{"formula": "near-interface regular Si–O bond, a-La2O3 on a-SiO2", "case": "2.7 Å into the amorphous SiO2 from interface 1, total charge 0, reaction: Si-O + H2O → Si-OH + H-O", "xc": "HISS", "remark": "one path at one site in one model; more than one step, with one saddle converged; not checked against measurements", "energy of the transition state relative to the neutral site alone and H2O in the gas [eV]": 0.93}